Simulation summary

Crystal & System & Theory & Remark & Result \\
\hline
interface between bcc W(110) and C40-type NbSi$_{2}$(0001) & listed bottom to top, common cell with 11:4 surface unit cells, peak strain 2.1%, successive crystals' close-packed directions rotated 11° & LAK + Landauer transport & the same calculation in r2SCAN missed its lab check on sharp joins of pure metals; an idealized interface & specific resistance 3.06 fΩ m²; mean electron reflection probability (incident from the lower W) 72.4 %; mean electron reflection probability (incident from the upper NbSi2) 44.5 %; Landauer conductance per area 0.1910 ×10¹⁵ S/m² \\
(20-23) twin boundary in WC-type WC & - & PBEsol with spin–orbit coupling + Landauer transport & the same calculation in r2SCAN missed its lab check on pure metals' clean boundaries & specific resistance 5.55 fΩ m²; mean electron reflection probability 59.9 %; Landauer conductance per area 0.1079 ×10¹⁵ S/m² \\
the Σ59 (553)[1-10] symmetric tilt grain boundary in bcc W & - & LAK + Landauer transport & the same calculation in r2SCAN missed its lab check & specific resistance 1.97 fΩ m²; mean electron reflection probability 59.0 %; Landauer conductance per area 0.2995 ×10¹⁵ S/m² \\
junction between (0001)-oriented hcp Ru and (111)-oriented fcc Rh & lowest layer listed first, strain within 0.3%, close-packed rows parallel & LAK + Landauer transport & the same calculation in r2SCAN missed its lab check; an idealized interface & specific resistance 0.353 fΩ m²; mean electron reflection probability (incident from the lower Ru) 32.4 %; mean electron reflection probability (incident from the upper Rh) 48.4 %; Landauer conductance per area 1.145 ×10¹⁵ S/m² \\
the (114)[1-10] symmetric tilt grain boundary in C11b MoSi2 & - & LAK + Landauer transport & the same calculation in r2SCAN missed its lab check on pure metals' clean boundaries; sensitive to the cell, as the crystal has few channels & specific resistance 7.93 fΩ m²; mean electron reflection probability 48.8 %; Landauer conductance per area 0.06154 ×10¹⁵ S/m² \\
the Si-terminated fluorite CoSi2(111) / 4 atomic planes of bcc Ta(110) / Si-terminated fluorite CoSi2(111) junction & listed from the bottom up, matched at 5:8:5 surface cells, strained by up to 1%, each crystal's close-packed rows turned from the last one's by 25° then 25°, the two leads aligned & PBEsol + Landauer transport & the same calculation in r2SCAN missed its lab check on sharp joins of pure metals; an idealized interface & specific resistance 2.44 fΩ m²; mean electron reflection probability 67.1 %; Landauer conductance per area 0.2749 ×10¹⁵ S/m² \\
the asymmetric 40.5° grain boundary (5 -14 3)/(-5 -13 6) (Σ23) in bcc Mo & - & r²SCAN + Landauer transport & this method missed its lab check & specific resistance 0.926 fΩ m²; mean electron reflection probability (incident from the (5 -14 3) grain) 53.4 %; mean electron reflection probability (incident from the (-5 -13 6) grain) 52.7 %; Landauer conductance per area 0.5724 ×10¹⁵ S/m² \\
O-decorated bcc Mo(110)/fcc Cu(111) interface (7.8 O atoms per nm²) & listed bottom to top, common cell with 11:14 surface unit cells, peak strain 1.7%, successive crystals' close-packed directions rotated 4° & LAK + Landauer transport & the same calculation in r2SCAN missed its lab check on sharp joins of pure metals; an idealized interface & specific resistance 1.39 fΩ m²; mean electron reflection probability (incident from the lower Mo) 60.4 %; mean electron reflection probability (incident from the upper Cu) 60.9 %; Landauer conductance per area 0.4362 ×10¹⁵ S/m² \\
F-decorated bcc W(110)/fcc Cu(111) interface (7 F atoms per nm²) & listed bottom to top, common cell with 14:18 surface unit cells, peak strain 1.3%, successive crystals' close-packed directions rotated 6° & PBEsol with spin–orbit coupling + Landauer transport & the same calculation in r2SCAN missed its lab check on sharp joins of pure metals; an idealized interface; a lower structure may exist & specific resistance 2.24 fΩ m²; mean electron reflection probability (incident from the lower W) 60.3 %; mean electron reflection probability (incident from the upper Cu) 73.3 %; Landauer conductance per area 0.2976 ×10¹⁵ S/m² \\
the Σ5 (210)[001] symmetric tilt grain boundary in rock-salt HfN & - & PBEsol with spin–orbit coupling + Landauer transport & the same calculation in r2SCAN missed its lab check on pure metals' clean boundaries & specific resistance 0.925 fΩ m²; mean electron reflection probability 50.4 %; Landauer conductance per area 0.5446 ×10¹⁵ S/m² \\
the asymmetric 46.8° grain boundary (1 -12 8)/(14 -3 2) (Σ19) in fluorite CoSi2 & - & LAK + Landauer transport & the same calculation in r2SCAN missed its lab check on pure metals' clean boundaries; a lower structure may exist; may depend on the cell's size & specific resistance 2.00 fΩ m²; mean electron reflection probability (incident from the (1 -12 8) grain) 61.5 %; mean electron reflection probability (incident from the (14 -3 2) grain) 61.1 %; Landauer conductance per area 0.3060 ×10¹⁵ S/m² \\
fcc-Al(111)/rs-TiN(111)/fcc-Al(111) with an Ti-terminated, 7-atomic-layer TiN film & listed from the bottom up, strained by up to 3.7%, close-packed rows parallel, the two leads twinned & r²SCAN + Landauer transport & this method missed its lab check on sharp joins of pure metals; an idealized interface & specific resistance 7.97 fΩ m²; mean electron reflection probability 91.4 %; Landauer conductance per area 0.1147 ×10¹⁵ S/m² \\